Computed values

crystal  symmetry  case  functional  result
BaGeTeO6  P-6c2  -  r2SCAN+rVV10  density 5.52 g/cm³; E$_{hull}$ (compound itself excluded from the hull) -55 meV atom⁻¹; cohesive energy E$_{c}$ 4.90 eV/atom
Mg2Al2S5  P-3m1  (0001) surface  r2SCAN+rVV10  surface energy 0.1 J m-2